First-principles data

rev-vdW-DF2 gives Rh(acac)(CO)2 adsorbed on Rh(111) precovered with 11.4 Al per nm² (1.57 nm² cell, acac: acetylacetonate) (remark: the surface itself rearranges; a bond is so stretched that an adsorbate may be little more than its pieces; it may split as it lands; the layer has a lower arrangement that the search missed; the search may have missed a lower arrangement of the layer) a nearest-neighbour Rh_ads–Al_surf distance of 2.46 angstrom, a nearest-neighbour C_ads–Al_surf distance of 2.13 angstrom, a nearest-neighbour O_ads–Al_surf distance of 1.77 angstrom, a longest C-C bond length in the adsorbate of 1.53 angstrom, a maximum C–O bond distance in the adsorbate of 1.48 angstrom and a maximum Rh–C bond distance in the adsorbate of 1.92 angstrom.